Simulation summary

At the PBE+D4 level, Cs2CaH2Cl2 [#123] (with the lattice vectors of Rb2CaH2Cl2) shows a calculated smallest direct gap of 3.978 eV. At the PBE+D3(BJ) level, In2GaAlO6 [R3] (-3% uniaxial strain along [11-20]) shows a calculated smallest direct gap of 2.267 eV. According to GGA-PBEsol, ordered Ti0.5Hf0.5O2 [#216] has a calculated smallest direct gap of 4.074 eV. Experimentally, unstrained CdS (P63mc) has a band gap of 2.42 eV (bulk). At the HSE06@PBE level, wurtzite cadmium monosulfide [#186] (+2.4% [0001] uniaxial strain, lateral dimensions fixed) shows a calculated smallest direct gap of 2.021 eV. Measurements on unstrained BaTiO3 (tetragonal, P4mm) find a smallest direct gap of 3.13 eV (single crystal, 298 K, from k^2 extrapolation, optical absorption edge). At the GW (G0W0@LDA) level, rhombohedral barium metatitanate [#160] (-1% strain applied along the [0001] axis) shows a calculated smallest direct gap of 4.669 eV. According to HSE06@PBE, zirconium disulphide [#137] has a calculated smallest direct gap of 1.959 eV. At the AM05 level, Pt2TlS3 [P-3m1] (+1.5% biaxial strain in the (0001) plane) shows a calculated smallest direct gap of 0.811 eV. At the HSE06@PBE level, an atomically thin sheet of Sn3S5Se shows a calculated smallest direct gap of 1.904 eV.